First-principles data

formula & system & theory & remark & Al 2p3/2 binding energy (referenced to the vacuum level of the adsorbate-free surface, calibrated to one measured line) [eV] \\
\hline
hydroxylated alpha-phase Al$_{2}$O$_{3}$ (0001) with 15.3 × 10¹⁴ bridging OH groups per cm² & Al atom (bonded to C and 2 Cl, and to O of the surface) of intact adsorbed AlMeCl2, coverage 0.73 per nm² & PBEsol ΔSCF on r2SCAN+rVV10 geometries & its lab check passed, but had no case like this; its calibration, in a metal, may not carry over & 78.51 \\